Computed values

## AlCuO$_6$Sn$_2$ (space group R3)
SevenNet-0 (machine-learned potential) results
wavenumber of the lowest-lying optical phonon at the Brillouin zone centre (negative if imaginary): 93.25 cm⁻¹